crystal  case  theory  remark  polarization switching barrier [meV per 5-atom cell]
monolayer In<sub>2</sub>Se<sub>2</sub>Te in the α-In<sub>2</sub>Se<sub>3</sub> structure with atomic sequence Se–In–Te–In–Se from bottom to top  uniform polarization reversal at fixed lattice  HSE06 on r2SCAN+rVV10 geometries  not checked against measurements; rough at this method's coarser settings; not at this method's own saddle  20.68